DFT results

delafossite AgAlO2 (R-3m) | HSE06 | calculated direct band gap 4.194 eV
Nd2AuZnSi2 (P-6m2) | AM05+U+SOC | magnetic moment per atom 1.12 μB per atom
W3V (Cmcm, no. 63) | HISS | mean density of states in a window of roughly ±0.2 eV centred on E_F 0.304 states/eV per atom
InAl2NP2 (Imm2, no. 44) | r2SCAN | cell volume per atom 18.3 Å^3/atom
ZrRu2Ge (P4/mmm) | r2SCAN (remark: doubtful: the k-mesh, or the interpolation on it, may be too coarse) | in-plane (⊥ c) coefficient of linear thermal expansion at 300 K 7.246 10⁻⁶/K | linear expansion coefficient α_∥c at 300 K 9.373 10⁻⁶/K
NaSe2F2 (C2/m, no. 12) | WC | ΔH_f -1.30 eV atom⁻¹
TiAl3-type VPd3, +4.5% shear deformation between [100] and [001] | HSE06 (remark: doubtful: the cell isn't fully relaxed) | calculated E_g 0.00 eV
Au2ZnSnSeTe3 (Cm) | HISS | cell volume per atom 29.7 Å^3/atom
VTa2NbC4 (P4/mmm, no. 123) | SevenNet-l3i5 (machine-learned potential) | ΔH_f -0.55 eV atom⁻¹
Ruddlesden-Popper Ba2ZrO4 (I4/mmm), -1.5% biaxial strain in the (001) plane | evGW@r²SCAN | calculated E_g 5.17 eV
ordered Sc0.25Ga0.25Al0.5N (R3m, no. 160) | r2SCAN | cell volume per atom 11.7 Å^3/atom
Ti2HfVGe2 (P-4m2, no. 115) | LDA | ΔH_f -0.54 eV atom⁻¹